We ran HISS on interstitial H near the interface of Si4O5N2 on Si(001) (0.5 Å into the amorphous Si4O5N2 from interface 1, bonded to 1 Si at charge +1, bonded to 1 Si at charge -1) (remark: one site in one model; shallow levels aren't counted; includes a wider rearrangement of the stack) and found that its stable charge state q for EF = EV (Si) is 1 e and its most stable charge state for a Fermi level at the Si conduction-band edge is -1 e.

We ran HISS on a Si dangling bond (backed by three Si, a centre of the Pb family) near the interface of SiO2 on Si(111), model 2 (1.6 Å into the Si from interface 1) (remark: one site in one model; shallow levels aren't counted) and found that its stable charge state q for EF = EV (Si) is 1 e and its most stable charge state for a Fermi level at the Si conduction-band edge is -1 e.

We ran HSE06 on N vacancy close to the Si(111)/Si3N4 interface (1.2 Å into the amorphous Si3N4 from interface 2, at a site bonded to 3 Si) (remark: one site in one model; shallow levels aren't counted) and found that its stable charge state q for EF = EV (Si) is 1 e and its most stable charge state for a Fermi level at the Si conduction-band edge is -1 e.

We ran HISS on interstitial H near the interface of ZrO2/SiO2 on Si(001) (6.5 Å into the Si from interface 1, the upper (001) face of Si against SiO2, bonded to 2 Si at charge +1, bonded to 1 Si at charge -1) (remark: one site in one model; shallow levels aren't counted; its depth differs with its charge) and found that its stable charge state q for EF = EV (Si) is 1 e and its most stable charge state for a Fermi level at the Si conduction-band edge is -1 e.

When a Si dangling bond (three Si back bonds) near the interface of La-doped HfO2/SiO2/Si(001) (0.7 Å into the Si from interface 1, the upper (001) face of Si against SiO2) is calculated with HSE06 (remark: one site in one model; shallow levels aren't counted), the stable charge state q for EF = EV (Si) is 1 e and the most stable charge state for a Fermi level at the Si conduction-band edge is -1 e.

We ran HSE06 on an O vacancy with added F near the Al2O3/Si(001) interface (0.2 Å into the amorphous Al2O3 from interface 1, the upper (001) face of Si against Al2O3) (remark: one site in one model; shallow levels aren't counted) and found that its stable charge state q for EF = EV (Si) is 1 e and its most stable charge state for a Fermi level at the Si conduction-band edge is -1 e.

We ran r²SCAN on a •Si≡Si_3 centre near the interface of Si(001)/SiO2/Hf0.5Zr0.5O2 (0.7 Å into the Si from interface 4, the lower (001) face of Si against SiO2) (remark: one site in one model; shallow levels aren't counted) and found that its stable charge state q for EF = EV (Si) is 0.00 e and its most stable charge state for a Fermi level at the Si conduction-band edge is -1 e.

We ran r²SCAN on N vacancy close to the Si(001)/Si2N2O interface (3.2 Å into the amorphous Si2N2O from interface 2, at a site bonded to 3 Si) (remark: one site in one model; shallow levels aren't counted) and found that its stable charge state q for EF = EV (Si) is 1 e and its most stable charge state for a Fermi level at the Si conduction-band edge is -1 e.